First-principles data

* quartz (silica) in P3$_2$21, trigonal: r2SCAN+D3(BJ)-ATM static dielectric constant 5 [measured: static permittivity = 4.58 (quartz)]
* sodium antimonite in C2/c, monoclinic: PBEsol (remark: doubtful) static dielectric constant 15